DFT results

Compound & Symmetry & Case & Theory & Remark & Result \\
\hline
H interstitial in 3:1:2 (In:W:Zn) amorphous In-W-Zn oxide & - & 155-atom model no. 1 & DD-PBE0 & a learned potential made the glass; the activation energy is too high, to judge by measurements on In-Ga-Zn oxides & percolation barrier for migration, referenced to the deepest site, charge +1 1.10 eV \\
amorphous In-Ga-Zn oxide (In:Ga:Zn = 10:1:1) & - & O atom (bonded to 3 In and 1 Ga; 3.91 Å from the defect) at an O vacancy (charge +2; the missing O was bonded to 2 In and 1 Ga; nearest metals Ga at 2.1 Å, In at 2.4 Å, In at 2.4 Å, Zn at 2.9 Å and In at 3.5 Å) & r2SCAN & such values missed their lab check; a learned potential made the glass & ¹⁷O quadrupole coupling C_Q (eQV_zz/h) -2.23 MHz; ηQ 0.83 \\
bare (001) surface of monoclinic HfO2 & - & O atom (bonded to C, and to Hf of the surface) of intact adsorbed Mo(CO)6, 0.95 nm⁻² coverage & r²SCAN ΔSCF on r²SCAN+rVV10 geometries & its lab check passed, but had no case like this; the surface is metastable, as it has a lower form; a bond of the surface opens & BE(O 1s) relative to E_vac of the surface prior to adsorption (single-line experimental calibration) 538.53 eV; ΔBE(O 1s) vs. the substrate peak 2.49 eV; initial-state contribution to the substrate-referenced oxygen 1s binding-energy shift 2.12 eV; final-state component of the O 1s CLS (referenced to the substrate line) 0.37 eV \\
Zn-Hf codoped zincblende Al0.75Sc0.25N with 4.17% and 4.17% of the cations replaced, respectively & - & fully relaxed, single Al32Sc12Hf2Zn2N48 SQS & r²SCAN+rVV10 & - & cell volume normalized per cation site 23.11 Å³ \\
the reaction Al(N(CH3)2)Cl* → AlCl* + N(CH3)2* on Al-terminated NiAl(100) & - & - & r²SCAN+rVV10//rev-vdW-DF2 & this method puts whole depositions too far uphill & reaction energy with each species adsorbed separately -0.13 eV \\
alpha-quartz SiO2 & P3221 & As on Si's site next to C on O's site, net spin 2 μB at charge +3 and 1 μB at charge +2, in a metastable form at charge +2 & DD-r²SCAN & it has rearranged away from the named sites; one charge is never the lowest (negative U); the same atoms are lower as another defect; the spin is unsure; the pair isn't bound at some charges; an unsure charge correction; such values missed their lab check & vertical emission energy for recombination of a conduction band electron with the defect in charge state +3 6.11 eV; vertical absorption energy for exciting an electron from the defect at charge +2 to the conduction band 9.48 eV; Eem^vert (h⁺ capture, initial q = +2) 1.10 eV; vertical photoionization energy for hole emission from charge state +3 4.47 eV \\
interstitial C in the subsurface of Si/Ti-terminated TiSi(210) & - & axes b < c < a, 1.0 C atoms/nm², most stable site up to 2.15 Å deep & BEEF-vdW on rescaled rev-vdW-DF2 geometries & the same calculation in rev-vdW-DF2 missed its lab check on pure metals; a host atom moved far off its site & E_abs (C reference: CH4(g) − 2 H2(g), exothermic if < 0) 2.07 eV; energy difference ΔE with respect to C at the surface adsorption site -0.28 eV \\
a single Al adatom at a B step (with a triangular microfacet) of Ag(111) & - & - & r²SCAN+rVV10 & the adatom is metastable, as it's lower once it enters or rearranges the surface & d(Ag)_min at the bottom of the step 2.58 Å; Bader net atomic charge at the bottom of the step 0.90 e; magnitude of the Hirshfeld spin moment at the step's foot 0.00 μ_B \\
Si(100)-(2×1):H with one H per dimer atom & - & etch step (*Si)2(*SiH)SiH + H(g) → (*Si)2SiH2 + *SiH (H• breaking the Si-Si dimer bond; doped with P; P in place of a subsurface Si, two bonds from the site), periodic slab with a lateral area of 1.18 nm² & HSE06-D3(BJ)//r²SCAN+rVV10 & not checked against measurements; a state is metallic, and so sensitive to the k-mesh; for very heavy doping, and the dopant's effect is uncertain by about 0.1 eV; its electronic state is in doubt & energy of the product state with respect to the non-interacting reactants -1.83 eV \\
amorphous In-Zn oxide (In:Zn = 2:1) & - & O atom (bonded to 3 In and 1 Zn; 3.14 Å from the defect) at an O vacancy with one H 2.7 Å away (charge -1; as H on metal; the missing O was bonded to 3 In and 1 Zn; the metals nearest to the vacant site are In at 1.5 Å, In at 2.1 Å, Zn at 2.2 Å, In at 2.4 Å and In at 3.7 Å) & LAK on r²SCAN geometries & such values missed their lab check; a learned potential made the glass; it may ionize in a larger cell; metals trap two of the electrons, and in HSE06 such forms are almost never as stable as charge +1; the sign means little, as η is near 1 & ¹⁷O quadrupole coupling C_Q (eQV_zz/h) -2.17 MHz \\
one N atom on free-standing monolayer h-BN with a six-atom hole (one ring) whose 6 rim atoms each carry one H & - & where it lands & r²SCAN+rVV10 & - & total spin moment Ms 1 μ_B \\
phosphorus segregated at the Cu(111)∥N-terminated wz-AlN(000-1) coincidence interface & - & most open Cu site, solute density 1/0.72 nm⁻², coincidence cell 13:9, twist 13.9°, ε(AlN) = -2.2%, -2.2% & r2SCAN & not checked against measurements; an idealized interface, with no sites tried inside the AlN; the cell's two interfaces act on each other across the thin layer & segregation energy relative to a substitutional site in bulk Cu (negative = favorable segregation) -0.41 eV \\